Calculated properties

r2SCAN+rVV10 predicts that a shorted capacitor of tetragonal (P4mm) PbTiO3 (001) on SrO-ended SrRuO3(001) and under Ir(001) (17 cation planes thick, ending in TiO2, cubic perovskite SrRuO3 and fcc Ir strained to fit the film, abrupt single-domain model, polarized away from the top interface, at the interface that the polarization points toward) (remark: not checked against measurements) has an areal density of contacts from the film's Ti to the electrode's Sr of 26.6 per nm², a shortest length of contacts from the film's Ti to the electrode's Sr of 3.44 Å, a mean length of contacts from the film's Ti to the electrode's Sr of 3.44 Å, an areal density of contacts from the film's Pb to the electrode's Sr of 6.6 per nm², a shortest length of contacts from the film's Pb to the electrode's Sr of 4.00 Å and a mean length of contacts from the film's Pb to the electrode's Sr of 4.00 Å. r2SCAN+rVV10 predicts that a short-circuited stack of SrO-terminated SrRuO₃(001) bottom electrode, tetragonal P4mm PbTiO₃ (001) film and Au(001) top electrode (17 cation planes thick, ending in TiO2, cubic perovskite SrRuO3 and fcc Au strained to fit the film, abrupt single-domain model, polarized away from the top interface, at the interface that the polarization points toward) (remark: not checked against measurements; the top electrode is strained by up to 5.7%) has an areal density of contacts from the film's Ti to the electrode's Sr of 26.6 per nm², a shortest length of contacts from the film's Ti to the electrode's Sr of 3.43 Å, a mean length of contacts from the film's Ti to the electrode's Sr of 3.43 Å, an areal density of contacts from the film's Pb to the electrode's Sr of 6.6 per nm², a shortest length of contacts from the film's Pb to the electrode's Sr of 3.98 Å and a mean length of contacts from the film's Pb to the electrode's Sr of 3.98 Å.